Computed values

SrZn2F6 in P-31m, -1% uniaxial strain along [1-100] by r2SCAN -> lowest zone-center optical phonon frequency (negative if imaginary) 92.44 1/cm, one-third of the trace of the high-frequency dielectric tensor 2.183, static refractive index n(0) averaged over directions 1.477
AgS₄Sn₂Y in P2/m, No. 10, -1% axial strain in the [001] direction by PBEsol -> total energy per atom referenced to zero strain 0.475 meV atom⁻¹, uniaxial stress (tension positive) -0.679 GPa
Cl₂HgO₂PbSn in Cm, No. 8 by r2SCAN -> CBM effective mass 0.57 m_e
ordered YSc₀.₅In₀.₅N₂ in R3m, No. 160 by PBEsol on HSE06 bands with spin–orbit coupling -> directionally averaged electron mobility at 300 K 229.1 cm2/V·s, basal-plane component of the electron mobility tensor at 300 K 247.7 cm2/V·s, μ_e along c at 300 K 192.0 cm2/V·s, hole mobility μ_h at 300 K (averaged over directions) 119.6 cm2/V·s, basal-plane hole mobility at 300 K 115.0 cm2/V·s, 300 K hole mobility along the crystallographic c axis 128.8 cm2/V·s
BiLaNa₂S₃Te in Pm, No. 6 by PBEsol -> direction-averaged hole mass m_h (harmonic mean) 0.691 m_e, polycrystalline shear modulus in the Voigt-Reuss-Hill approximation 20.54 GPa, VRH Young's modulus 52.12 GPa, highest Gamma-point phonon wavenumber of the calculated cell 244.4 1/cm, ΔH_mix relative to Na₂LaBiTe₄ (P2/m) and Na₂LaBiS₄ (P2/m) 8.304 meV atom⁻¹, VRH Poisson's ratio 0.268
Pd₄VW in P4/mmm, No. 123 by PBEsol -> density of states within about 0.2 eV of the Fermi energy 0.888 states/eV per atom, polycrystalline shear modulus in the Voigt-Reuss-Hill approximation 94.65 GPa, VRH Young's modulus 249.1 GPa, elastic stiffness constant C11 401.1 GPa, elastic stiffness constant C12 96.36 GPa, elastic stiffness constant C13 177.6 GPa
Nb₄Pt in Fmmm, No. 69 by r2SCAN+D3(BJ)+SOC -> V/N 17.1 A^3/atom
GaHfPd in P6̄m2, No. 187 by HSE06 -> computed VBM–CBM gap 0.00 eV